Calculated properties

compound & space group & functional & result \\
\hline
C24H20Br2N2O4 & P-1 & r2SCAN+rVV10 & density of states effective mass for electrons 3.4 m0; conduction band effective density of states N$_c$ at 300 K 1.6e+20 per cm³; energy separation to the next conduction band 0.08 eV; hole mass 12 m0; hole density-of-states effective mass 13 m0; N$_V$ (300 K) 1.1e+21 per cm³ \\
C$_{14}$H$_8$Cl$_2$ & P-1, no. 2 & r2SCAN+rVV10 & ⟨q$_{Bader}$⟩(C) 0.00 e; ⟨q$_{Bader}$⟩(H) 0.06 e; ⟨q$_{Bader}$⟩(Cl) -0.25 e \\